Simulation summary

Compound  System  Functional  Remark  Stable charge state q for E_F anywhere in the SnO band gap [e]
interstitial H near the interface of amorphous Al2O3 on SnO(001)  5.3 Å into the SnO from interface 2, bonded to 1 O at charge +1, bonded to 2 Sn at charge -1  HSE06+D3(BJ)  one site in one model; shallow levels aren't counted  1